DFT results

crystal	case	method	remark	result
oxygen vacancy near the interface of silicon (001) with HfO2	0.3 Å into the amorphous HfO2 from interface 1, the upper (001) face of Si against HfO2, total charge 0, reaction: among the atoms of the O vacancy + H2, a step that breaks Si-H, Si-H and O-Hf and forms Si-H and Si-H	r2SCAN+rVV10	one path at one site in one model; a more direct path may be much lower; not checked against measurements	TS energy referenced to the separated reactants, neutral site and gas-phase H2 0.95 eV
a regular Hf-O bond near the interface of amorphous HfO2 on amorphous InGaZnO4	1.5 Å into the amorphous HfO2 from interface 2, total charge 0, reaction: Hf-O + H2 → Hf-H + H-O	RPBE	one path at one site in one model; more than one step, with one saddle converged; not checked against measurements	TS energy referenced to the separated reactants, neutral site and gas-phase H2 2.82 eV
regular near-interface Si–Si bond in SiO2/Si0.75Ge0.25(001) (Si0.75Ge0.25 pseudomorphic to Si)	1.6 Å into the Si0.75Ge0.25 from interface 1, total charge 0, reaction: Si-Si + H2 → Si-H + H-Si	RPBE	one path at one site in one model; not checked against measurements	TS energy referenced to the separated reactants, neutral site and gas-phase H2 2.52 eV; energy of the reaction-path end point relative to the neutral site and H2 at infinite separation 1.15 eV
V_O near the a-Al2O3/a-InGa3Zn2O8 interface	0.8 Å into the amorphous InGa3Zn2O8 from interface 2, total charge 0, reaction: the O vacancy + H2 → 2 H on its cations	DFT-r2SCAN	one path at one site in one model; not checked against measurements	TS energy referenced to the separated reactants, neutral site and gas-phase H2 0.85 eV; energy of the reaction-path end point relative to the neutral site and H2 at infinite separation -0.53 eV
V_O near the a-HfO2/a-In3GaZn2O8 interface	1.4 Å into the amorphous HfO2 from interface 2, total charge 0, reaction: the O vacancy + H2 → 2 H on its cations	DFT-r2SCAN	one path at one site in one model; the H2 is bound to the site; not checked against measurements	TS energy referenced to the separated reactants, neutral site and gas-phase H2 1.05 eV; energy of the reaction-path end point relative to the neutral site and H2 at infinite separation -0.20 eV
V_O near the a-SiO2/a-InGaZnO4 interface	3.1 Å into the amorphous InGaZnO4 from interface 2, total charge 0, reaction: the O vacancy + H2 → 2 H on its cations	HISS	one path at one site in one model; an end point may not be fully relaxed; more than one step, with one saddle converged; not checked against measurements	TS energy referenced to the separated reactants, neutral site and gas-phase H2 1.29 eV
vacant O site near the interface of amorphous Al2O3 on bixbyite-phase In2O3(001)	0.1 Å into the bixbyite In2O3 from interface 2, total charge 0, reaction: the O vacancy + H2 → 2 H on its cations	DFT-r2SCAN	one path at one site in one model; may include a change elsewhere in the stack; more than one step, with one saddle converged; not checked against measurements	TS energy referenced to the separated reactants, neutral site and gas-phase H2 1.83 eV
regular zinc-oxygen bond near the interface of amorphous HfO2 on amorphous InGaZn4O7	0.2 Å into the amorphous HfO2 from interface 1, total charge 0, reaction: Zn-O + H2 → Zn-H + H-O	RPBE	one path at one site in one model; an end point may not be fully relaxed; not checked against measurements	TS energy referenced to the separated reactants, neutral site and gas-phase H2 2.76 eV; energy of the reaction-path end point relative to the neutral site and H2 at infinite separation 1.76 eV